Calculated properties

r2SCAN gives Al3Ni4Si in R3, #146 a ρ × λ (worst axis) of 17.7 ×10⁻¹⁶ Ω m².
r2SCAN gives GeHfZn in P4/nmm, #129 a number of 4p electrons per germanium atom in filled states of 3.3 and a centre of gravity of the occupied Ge 4p states with respect to the Fermi energy of -4.11 eV.
r2SCAN gives CaPd9Sc2 in P4/mmm, #123 a density of states at the Fermi level of 0.67 per eV per atom.
r2SCAN+U predicts that MnFe3Sb2(PO4)6 in P1 has a CBM effective mass of 5.20 m0.